When BeCu₂SiS₄ (Aem2, no. 39) is calculated with GGA-PBEsol, the energy of formation is -0.7 eV per atom.